MS2 run on AsAuSn (R3m, #160) finished: hole mass (harmonic mean over directions) = 0.248 m_e
HLE16 run on ordered Hg0.25Mg0.75S (R3m, #160) finished: hole mass (harmonic mean over directions) = 0.728 m_e
GGA-PBEsol run on Lu3O4S3Sc (Amm2, #38) finished: hole mass (harmonic mean over directions) = 0.760 m_e, shear modulus (Hill average) = 56.03 GPa, Young's modulus (Hill average) = 143.9 GPa, highest zone-centre vibration of the computed cell = 573.8 cm⁻¹, energy of mixing from Lu4S3O4 and Sc4S3O4 in the Amm2 structure = -4.821 meV/atom, Poisson's ratio (Hill average) = 0.284
GGA-PBEsol run on ZnScGaSe3Te (P1) (remark: doubtful) finished: hole mass (harmonic mean over directions) = 0.857 m_e
rSCAN run on Cl4I2Tl2Zr (C2/m, #12) finished: hole mass (harmonic mean over directions) = 0.797 m_e
r²SCAN run on ILaNa2O6 (R-3, #148) finished: hole mass (harmonic mean over directions) = 2.082 m_e
r²SCAN run on Cd2S5SeZn4 (R3m, #160) finished: hole mass (harmonic mean over directions) = 0.443 m_e
GGA-PBEsol run on Mg2Si2P3As (C2) finished: hole mass (harmonic mean over directions) = 0.311 m_e, shear modulus (Hill average) = 30.55 GPa, Young's modulus (Hill average) = 80.30 GPa, Poisson's ratio (Hill average) = 0.315, longitudinal speed of sound in a polycrystal = 6.523 km/s
GGA-PBEsol run on CsRb2As (Fm-3m) finished: hole mass (harmonic mean over directions) = 0.767 m_e, shear modulus (Hill average) = 7.19 GPa, Young's modulus (Hill average) = 18.42 GPa, elastic constant C11 = 19.13 GPa, elastic constant C12 = 11.53 GPa
r²SCAN run on Bi2Ca2O7 (P-1, #2) (remark: doubtful) finished: hole mass (harmonic mean over directions) = 3.246 m_e
r²SCAN run on Cd6S5Se (P31m, #157) finished: hole mass (harmonic mean over directions) = 0.396 m_e
HSE run on CaH4O2BrCl (Imm2) (remark: doubtful) finished: hole mass (harmonic mean over directions) = 1.830 m_e
GGA-PBEsol run on Li2Na2SSe (P4mm, #99) (remark: doubtful) finished: hole mass (harmonic mean over directions) = 0.648 m_e
r²SCAN run on ZnCdCl4 (P2221) (remark: doubtful) finished: hole mass (harmonic mean over directions) = 1.271 m_e
r²SCAN run on Bi2NaO6Ta (R3, #146) finished: hole mass (harmonic mean over directions) = 2.940 m_e
r²SCAN run on cubic double perovskite MnO6Sr2Te (remark: not the ground state; doubtful) finished: hole mass (harmonic mean over directions) = 0.785 m_e